Computed values

Sb2S3, sheet, +0.8% uniaxial strain along a shortest lattice vector | DFT (PBEsol) | electron affinity χ 4.33 eV